First-principles data

formula, case, functional, remark, result
a-SiO2 (4.1 OH/nm²), "reaction O-H* + TaCl5 → O-TaCl4* + HCl at a full inhibitor layer of (dimethylamino)trimethylsilane (bound by SiMe3(NMe2) + H* → SiC3H9* + C2H7N; 2.8 per nm²), surface cell area 1.45 nm²", r2SCAN+rVV10, one patch of a glass that a learned potential made; the slab has a lower form, TS bond length of the reacting H–Cl pair 1.36 Å; TS bond length of the reacting Ta–O pair 2.08 Å; TS bond length of the reacting O–H pair 1.52 Å; TS bond length of the reacting Ta–Cl pair 2.94 Å
a-TiO2 (4.1 OH/nm²), "reaction O-H* + MoO2Cl2 → O-MoO2Cl* + HCl at a full inhibitor layer of bis(dimethylamino)dimethylsilane (bound by SiMe2(NMe2)2 + H* → SiC4H12N* + C2H7N; 2.0 per nm²), surface cell area 1.46 nm²", r2SCAN+rVV10, one patch of a glass that a learned potential made, TS bond length of the reacting H–Cl pair 1.43 Å; TS bond length of the reacting Mo–O pair 1.88 Å; TS bond length of the reacting O–H pair 1.35 Å; TS bond length of the reacting Mo–Cl pair 2.90 Å
amorphous Al2O3 with 7.2 OH per nm², "reaction O-H* + MoO2Cl2 → O-MoO2Cl* + HCl at a full inhibitor layer of isopropanol (bound by iPrOH + OH* → C3H7O* + H2O; 3.6 per nm²), less one molecule per cell,, 1.11 nm² cell", r2SCAN+rVV10, one patch of a glass that a learned potential made; the slab has a lower form, TS bond length of the reacting H–Cl pair 1.47 Å; TS bond length of the reacting Mo–O pair 1.95 Å; TS bond length of the reacting O–H pair 1.31 Å; TS bond length of the reacting Mo–Cl pair 2.85 Å
amorphous HfO2 with 6.7 OH per nm², "reaction O-H* + MoCl5 → O-MoCl4* + HCl at a full inhibitor layer of aniline (bound by aniline + OH* → C6H6N* + H2O; 4.2 per nm²), less one molecule per cell,, 1.19 nm² cell", r2SCAN+rVV10, one patch of a glass that a learned potential made, TS bond length of the reacting H–Cl pair 1.61 Å; shorter of the two Mo-O distances involved in the reaction at the transition state 2.01 Å; d_long(Mo-O) of the reacting pairs at the TS 2.11 Å; TS bond length of the reacting O–H pair 1.13 Å; TS bond length of the reacting Mo–Cl pair 3.28 Å
hydroxylated m-ZrO2(-111) slab carrying 4.5 bridging OH per nm², "reaction O-H* + MoO2Cl2 → O-MoO2Cl* + HCl at a full inhibitor layer of acetic acid (bound by AcOH + OH* → C2H3O2* + H2O; 4.5 per nm²), less one molecule per cell,, surface cell area 1.33 nm²", r2SCAN+rVV10, -, TS bond length of the reacting H–Cl pair 1.84 Å; shorter of the two Mo-O distances involved in the reaction at the transition state 2.06 Å; d_long(Mo-O) of the reacting pairs at the TS 2.19 Å; TS bond length of the reacting O–H pair 1.02 Å; TS bond length of the reacting Mo–Cl pair 3.01 Å